DFT results

vdW-DF2 gives rutile-type silica a hole eff. mass (directional harmonic avg.) of 1.323 m0.
PBE gives the AlGaN2(100) surface (Pmn21) (6.3 Å thick film) a calculated bandgap energy of 2.2 eV.